{"compound": "Σ5 (210)[001] symmetric tilt grain boundary in CsCl-type RhAl", "method": "RPBE", "remark": "not checked against measurements", "σ_GB (grain boundary energy) [J/m²]": 1.451}
{"compound": "clean Ru(0001)", "system": "reaction Ru(C6H6)(chd) → C12H13Ru* + H* (by C-H scission; Ru(C6H6)(chd) = (benzene)(1,3-cyclohexadiene)ruthenium) at a full inhibitor layer of aniline (bound by aniline → C6H6N* + ½ H2; 1.9 per nm²), less one molecule per cell,, A = 1.57 nm² per cell", "method": "r2SCAN+rVV10", "remark": "an unconfirmed saddle", "C–H distance between the reacting atoms in the transition state [Å]": 1.43, "H–Ru distance between the reacting atoms in the transition state [Å]": 1.73, "C–Ru distance between the reacting atoms in the transition state [Å]": 2.15}